Q: What does r2SCAN-D4//ωB97X-D3(BJ) give for the gas-phase dissociative electron attachment e⁻ + SnCl(OH)3 → Sn(OH)3 + Cl⁻ (remark: not checked against measurements)?
A: The thermochemical threshold at 0 K is 0.07 eV.

Task: estimate the HSE06 on r2SCAN geometries result for an O atom (bonded to 3 Ga; 3.24 Å from the defect) at an O vacancy (charge +2; the missing O was bonded to 3 Ga; nearest metals Ga at 2.0 Å, Ga at 2.1 Å, Ga at 2.5 Å, In at 3.0 Å and Ga at 3.3 Å) in amorphous In-Ga-O with In:Ga = 1:5 (remark: such values missed their lab check; a learned potential made the glass).
Answer: ¹⁷O quadrupole coupling constant (C_Q) 6.38 MHz